Computed values

r²SCAN+rVV10 predicts that Cs<sub>2</sub>HBr (Pmma) has a cell volume per atom of 34 A^3/atom. r²SCAN+rVV10 predicts that LuOCl (R-3m) has a cell volume per atom of 18 A^3/atom.